Simulation summary

[DD-RSH-CAM] BeZn3Te4 (space group P-4m2): computed Eg (direct) = 2.971 eV
[r²SCAN] orthorhombic BaS3 (space group Aea2, No. 41), under uniaxial strain of +1.2% in the [010] direction (remark: without LO-TO splitting): highest optical phonon frequency at Γ = 477 cm⁻¹
[PET-OMat-S (machine-learned potential)] rhombohedral Ba2Br6NaTl (space group R3, No. 146): lowest optical phonon frequency at Γ (imaginary shown as negative) = 33.05 cm⁻¹
[r2SCAN+SOC] Mo5Pt3 (space group Cmmm): V/N = 15 Å³/atom
[vdW-DF2] monoclinic BiS2SbTe (space group P2/m, No. 10) (remark: doubtful: the cell and its end members may not have kept one structure): mixing enthalpy with respect to R-3m Bi2S2Te and R-3m Sb2S2Te = 0.189 meV atom⁻¹
[HSE06] tetragonal CrCu2Pd (space group P4/mmm, No. 123), fixed CrPt2Pd cell: computed band gap = 0.0 eV
[r²SCAN] rhombohedral Ag3S3SeV (space group R3m, No. 160): unit-cell edge length a = 8.649 Å, unit-cell parameter c = 10.11 Å, ρ_calc = 4.179 g/cm^3, mean nearest-neighbor separation = 2.342 Å
[HSE06] tetragonal CuMg2Si2 (space group P4/mbm, No. 127): enthalpy of formation = 0.0 eV atom⁻¹